Computed values

crystal	system	functional	remark	min(a_pc, b_pc, c_pc) [angstrom]	intermediate pseudocubic lattice parameter [angstrom]	longest pseudocubic lattice parameter [angstrom]
dual cation-doped m-ZrO2 (P21/c) with La on 6.25% and Ce on 3.12% of cation sites and charge-compensating vacancies on 1.56% of O sites	zero external stress, random alloy modelled by one Zr29La2CeO63 SQS	HSE06	not checked against measurements	5.190	5.240	5.348
m-phase ZrO2 (P21/c) containing yttrium at 6.25% and niobium at 6.25% of all cations	polar-phase (001) in-plane lattice, ε_∥ = 0%, this phase in its lowest-energy epitaxial orientation, single quasirandom Zr28Y2Nb2O64 supercell	r2SCAN	not checked against measurements	5.080	5.293	5.311
t-HfO2 (space group P42/nmc) co-doped with 6.25% Gd and 6.25% Sc on cation sites plus 3.12% compensating V_O per O site	zero external stress, random alloy modelled by one Hf28Gd2Sc2O62 SQS	PBEsol	not checked against measurements; the tetragonal cell is distorted, and is tetragonal only on average	5.092	5.095	5.123
magnesium-doped tetragonal ZrO2 (space group P42/nmc) with Mg on 9.38% of its cation sites and compensating vacancies on 4.69% of its O sites	zero external stress, random alloy modelled by one Zr29Mg3O61 SQS	PBEsol	not checked against measurements	5.060	5.063	5.115
non-polar orthorhombic (Pbcn) Hf0.5Zr0.5O2 with Zn on 3.12% of the cation sites and compensating vacancies on 1.56% of the O sites	stress-free, one quasi-random Zr16Hf15ZnO63 cell	r2SCAN	not checked against measurements	4.952	5.227	5.716
monoclinic (P21/c) HfO2 with Al on 6.25% of the cation sites and Ta on 6.25% of the cation sites	clamped to the polar phase's (001) plane at -2% biaxial strain, in its own lowest orientation, one quasi-random Hf28Al2Ta2O64 cell	LDA	not checked against measurements	4.842	5.075	5.269
non-polar orthorhombic HfO2 (space group Pbcn)	lattice-matched to the polar phase's (011) plane under +3% biaxial strain, in its own preferred orientation by energy	r2SCAN+rVV10	not checked against measurements	4.795	5.388	5.661
tetragonal (P42/nmc) HfO2 with Al on 6.25% of the cation sites and compensating vacancies on 1.56% of the O sites	stress-free, one quasi-random Hf30Al2O63 cell	LDA	not checked against measurements; the tetragonal cell is distorted, and is tetragonal only on average	5.007	5.008	5.104
non-polar orthorhombic Hf0.25Zr0.75O2 (space group Pbcn)	zero external stress, random alloy modelled by one Zr24Hf8O64 SQS	r2SCAN+rVV10	-	4.981	5.201	5.673
antipolar orthorhombic (Pbca) ZrO2 with Y on 6.25% of the cation sites, Ga on 6.25% of the cation sites and compensating vacancies on 3.12% of the O sites	stress-free, one quasi-random Zr28Y2Ga2O62 cell	PBEsol	not checked against measurements	5.053	5.099	5.198
gadolinium-doped tetragonal HfO2 (space group P42/nmc) with Gd on 6.25% of its cation sites and compensating vacancies on 1.56% of its O sites	polar-phase (001) in-plane lattice, ε_∥ = +3%, this phase in its lowest-energy epitaxial orientation, single quasirandom Hf30Gd2O63 supercell	r2SCAN	not checked against measurements; the tetragonal cell is distorted, and is tetragonal only on average	5.078	5.201	5.425
non-polar orthorhombic (Pbcn) HfO2 with Si on 6.25% of the cation sites, with the dopants filling adjacent cation planes in turn, normal to the polar phase's b axis	Hf30Si2O64 cell at its equilibrium lattice parameters	r2SCAN	not checked against measurements	4.865	5.164	5.685
tetragonal (P42/nmc) Hf0.5Zr0.5O2 with Mn on 9.38% of the cation sites and compensating vacancies on 4.69% of the O sites	stress-free, one quasi-random Zr15Hf14Mn3O61 cell	HSE06	not checked against measurements; the tetragonal cell is distorted, and is tetragonal only on average	5.102	5.109	5.110
antipolar orthorhombic (Pbca) ZrO2 with Ce on 12.5% of the cation sites, with the dopants clustered on neighbouring sites	Zr28Ce4O64 cell at its equilibrium lattice parameters	r2SCAN+rVV10	-	5.089	5.136	5.293
tetragonal (P42/nmc) HfO2 with Y on 6.25% of the cation sites, compensating vacancies on 1.56% of the O sites and uncompensated vacancies on 3.12% of the O sites	stress-free, one quasi-random Hf30Y2O61 cell	r2SCAN	not checked against measurements	5.078	5.078	5.176
tetragonal (P42/nmc) ZrO2 with Ba on 6.25% of the cation sites and compensating vacancies on 3.12% of the O sites	stress-free, one quasi-random Zr30Ba2O62 cell	HSE06	not checked against measurements; the tetragonal cell is distorted, and is tetragonal only on average	5.121	5.136	5.235
tetragonal (P42/nmc) ZrO2 with Sm on 18.8% of the cation sites and compensating vacancies on 4.69% of the O sites	stress-free, one quasi-random Zr26Sm6O61 cell	r2SCAN+rVV10	not checked against measurements; the tetragonal cell is distorted, and is tetragonal only on average; nearer to cubic than to tetragonal	5.167	5.175	5.179
tetragonal (P42/nmc) ZrO2 with Cr on 6.25% of the cation sites and compensating vacancies on 1.56% of the O sites	stress-free, one quasi-random Zr30Cr2O63 cell	r2SCAN	not checked against measurements	5.089	5.093	5.224
P21/c monoclinic phase of Hf0.5Zr0.5O2 with Ba dopants at 6.25% of cation sites and charge-neutralizing O vacancies at 3.12% of sites	polar-phase (001) in-plane lattice, ε_∥ = +2%, this phase in its lowest-energy epitaxial orientation, single quasirandom Hf15Zr15Ba2O62 supercell	PBEsol	not checked against measurements	5.134	5.149	5.392
tetragonal (P42/nmc) HfO2 with Sc on 6.25% of the cation sites, compensating vacancies on 1.56% of the O sites and uncompensated vacancies on 3.12% of the O sites	stress-free, one quasi-random Hf30Sc2O61 cell	r2SCAN+rVV10	not checked against measurements; the tetragonal cell is distorted, and is tetragonal only on average	5.042	5.077	5.137
co-substituted orthorhombic HfO2 (space group Pbcn, No. 60) with cation-site occupancies of 3.12% Y and 3.12% Gd and 1.56% of the O sublattice unoccupied to balance the charge	zero external stress, random alloy modelled by one Hf30YGdO63 SQS	r2SCAN	not checked against measurements	4.947	5.232	5.710
monoclinic (P21/c) Hf0.5Zr0.5O2 with Ba on 3.12% of the cation sites and compensating vacancies on 1.56% of the O sites	clamped to the polar phase's (001) plane at 0% biaxial strain, in its own lowest orientation, one quasi-random Zr16Hf15BaO63 cell	r2SCAN+rVV10	not checked against measurements	5.043	5.272	5.272
tetragonal (P42/nmc) HfO2 with uncompensated O vacancies on 1.56% of the O sites	in its most stable orientation for a coherent match to the (111) plane of the polar polymorph under +2% biaxial strain, Hf32O63 supercell	r2SCAN	not checked against measurements; the tetragonal cell is distorted, and is tetragonal only on average	5.086	5.088	5.222
beryllium-doped tetragonal Hf0.5Zr0.5O2 (space group P42/nmc) with Be on 3.12% of its cation sites and compensating vacancies on 1.56% of its O sites	polar-phase (111) in-plane lattice, ε_∥ = 0%, this phase in its lowest-energy epitaxial orientation, single quasirandom Zr16Hf15BeO63 supercell	PBEsol	not checked against measurements; the tetragonal cell is distorted, and is tetragonal only on average	5.061	5.090	5.141